First-principles data

compound, system, functional, remark, smallest bond length d(Co–Co) [Å], maximum bond distance r_max(Co–Co) [Å], d(Co–Cl_ads) [Å]
adsorbate-free Co(0001), "surface Co atom (bonded to 9 Co, and to Cl of the adsorbate; 0.1 Å above the adsorbate-free surface's top heavy atom; one of 6 alike) beside the adsorbed product of the step SiH2Cl* → SiH2* + Cl* (earlier: SiH2Cl2 dissociates at its bond to Cl), coverage = 1.19/nm2", r2SCAN+rVV10, the product may have lower forms, 2.39, 2.54, 2.34